Calculated properties

compound	system	functional	remark	theoretical EC − EV of the undoped host [eV]
Te-site-doped CdTe (F-43m) with 4.5×10²⁰ Br atoms per cm³ (3.12% of that sublattice)	periodic array of neutral dopants, at the undoped r2SCAN+rVV10 lattice, no spin-orbit coupling	LAK on r2SCAN geometries	not checked against measurements	1.410